With HSE06-D3(BJ)//r²SCAN+rVV10, we obtain for the ligand transfer F* + CCl4 → Cl* + CFCl3, which hands Cl to a top Al atom (originally bonded to 3 O and 3 F) on fluorinated α-Al2O3(0001), with 15.3 F per nm² (1.37 nm² cell) (remark: r2SCAN+rVV10 missed its lab check on barriers; a lower path may exist; a surface atom is also pulled from its site; its electronic state is in doubt) an Ea,rev (from an intermediate) of 0.41 eV.
With r2SCAN, we obtain for a dangling bond on an N atom bonded to two Si, near the Si3N4–Si(001) interface (1.6 Å into the amorphous Si3N4 from interface 2, total charge +1, reaction: N-H → bare N + H in a nearby bond) (remark: one path at one site in one model; the atom ends bonded to another, not bare; a carrier stays in the bands, so the reacting atoms have another charge; not checked against measurements) a reverse barrier of 1.02 eV and an energy of reaction (final minus initial state) of 2.02 eV.
With rev-vdW-DF2//r²SCAN+rVV10, we obtain for the etch step (*Ge)GeF3 + HF(g) → *GeH + GeF4(g) (HF breaking the last Ge-Ge back bond; once the site has reacted with 2 HF) on Ge(111) with a monolayer of H (one on each outermost Ge atom) (simulation cell of 1.25 nm²) (remark: r2SCAN+rVV10 missed its lab check on barriers; a barrierless path may exist; may include the relief of strain in an etched pit; other bonds change too) an energy barrier for the reverse reaction, starting from an intermediate of 0.73 eV.
With r²SCAN+rVV10, we obtain for the ligand transfer F* + AlCl(CH3)2 → Cl* + AlF(CH3)2, which hands Cl to a top In atom (originally bonded to 6 F) on InF3 (01-12) surface (surface area of 1.17 nm² per cell) (remark: this method missed its lab check on barriers; a higher saddle may lie on the way; a lower path may exist; other bonds change too; the barrier may be largely the molecule's release from another site; the saddle may be that of another motion) a reverse barrier height referenced to the adsorbed products of 1.64 eV and an effective activation energy Ea,eff (largest uphill climb from any state to a later one, desorption included) of 2.73 eV.
With HISS, we obtain for a dangling bond on an As atom bonded to one Al, one Ga and one In, near the interface of Al2O3 with As-terminated In0.5Ga0.5As(001) (1.0 Å into the In0.5Ga0.5As from interface 2, the lower As-terminated (001) face of In0.5Ga0.5As against Al2O3, total charge +1, reaction: As-H + H on an anion → bare As + H2) (remark: one path at one site in one model; the bonds that change differ from those named; an end point may not be fully relaxed; more than one step, with one saddle converged; a lower spin state wasn't relaxed; not checked against measurements) a reverse barrier of 0.69 eV.
With HSE06, we obtain for a regular O atom near the interface of an amorphous Al2O3 film on a bixbyite In2O3(001) surface (3.1 Å into the amorphous Al2O3 from interface 2, total charge +1, reaction: O-H → H on another O, sought towards the channel's middle) (remark: one path at one site in one model; may include a change elsewhere in the stack; the products have a lower arrangement; not checked against measurements) a reverse barrier of 0.66 eV and an energy of reaction (final minus initial state) of -0.03 eV.
With rev-vdW-DF2//r²SCAN+rVV10, we obtain for the etch step *La + *OH + HBr(g) → *La-Br + H2O(g) (HBr turning OH into H2O) on hydroxylated hexagonal La2O3(0001), with 10.0 OH per nm² (1.20 nm² cell) (remark: not checked against measurements; a higher saddle may lie on the way; a lower path may exist; the saddle covers only a later part of the step; the saddle covers only part of the step; the saddle may be that of another motion; the surface has many forms, and lower ones may exist; the surface is metastable, as it has a lower form) a reverse barrier height referenced to the adsorbed products of 0.12 eV.
With r2SCAN, we obtain for vacant N site near the boundary between Al2O3 and Al0.25Ga0.75N(0001) (1.5 Å into the Al0.25Ga0.75N from interface 1, the Ga face, (0001), of Al0.25Ga0.75N against Al2O3, total charge +2, reaction: H in the N vacancy → the vacancy + H on a nearby anion) (remark: one path at one site in one model; the products have a lower arrangement; not checked against measurements) a reverse barrier of 0.81 eV and an energy of reaction (final minus initial state) of 1.03 eV.